First-principles data

Calculations on Sn3ZnCuP5 (C2) with r²SCAN+rVV10 yield an effective hole mass mh* along the direction of largest mass of 4.86 m_e, a splitting between the top two valence bands at the VBM of 0.11 eV, a smallest splitting between the lowest and next conduction bands near the conduction band minimum of 0.36 eV, a minimum VB1–VB2 splitting over states near the VBM of 0.04 eV, a magnitude of the exchange splitting of the conduction band edge of 0.00 eV and a magnitude of the exchange splitting of the valence band edge of 0.00 eV.
Calculations on infinite-layer FeSrO2 with r²SCAN+rVV10 (remark: or more) yield an effective hole mass mh* along the direction of largest mass of 50 m_e.
With r²SCAN+rVV10, we obtain for AlInCdTe4 (I-4) an effective hole mass mh* along the direction of largest mass of 0.67 m_e, a splitting between the top two valence bands at the VBM of 0.00 eV, a smallest splitting between the lowest and next conduction bands near the conduction band minimum of 0.37 eV, a minimum VB1–VB2 splitting over states near the VBM of 0.00 eV, a magnitude of the exchange splitting of the conduction band edge of 0.00 eV and a magnitude of the exchange splitting of the valence band edge of 0.00 eV.
With r²SCAN+rVV10, we obtain for Pb2CaP2 (P6_3/mmc) an effective hole mass mh* along the direction of largest mass of 0.52 m_e, a splitting between the top two valence bands at the VBM of 0.98 eV, a smallest splitting between the lowest and next conduction bands near the conduction band minimum of 0.39 eV, a minimum VB1–VB2 splitting over states near the VBM of 0.80 eV, a max(⟨me*⟩, ⟨mh*⟩) of 0.28 m_e and a contrast between electron and hole directions of 5.5.
With a calculation of effective masses (r²SCAN on HSE06's structure, without spin-orbit coupling), we obtain for Cd2SiO4 (cadmium orthosilicate) (I-4) (remark: or more) an effective hole mass mh* along the direction of largest mass of 50 m_e.
With r²SCAN, we obtain for TaBa2TlO6 (R-3) an effective hole mass mh* along the direction of largest mass of 0.93 m_e, a splitting between the top two valence bands at the VBM of 0.01 eV, a smallest splitting between the lowest and next conduction bands near the conduction band minimum of 1.96 eV, a minimum VB1–VB2 splitting over states near the VBM of 0.00 eV, a magnitude of the exchange splitting of the conduction band edge of 0.00 eV and a magnitude of the exchange splitting of the valence band edge of 0.00 eV.
Calculations on InGaS3 (Cmc21) with r²SCAN+rVV10 yield an effective hole mass mh* along the direction of largest mass of 2.56 m_e, a splitting between the top two valence bands at the VBM of 0.51 eV, a smallest splitting between the lowest and next conduction bands near the conduction band minimum of 0.52 eV, a minimum VB1–VB2 splitting over states near the VBM of 0.02 eV, a magnitude of the exchange splitting of the conduction band edge of 0.00 eV and a magnitude of the exchange splitting of the valence band edge of 0.00 eV.
With r²SCAN+rVV10, we obtain for In3P2SI (Pmn2_1) (remark: or more) an effective hole mass mh* along the direction of largest mass of 50 m_e.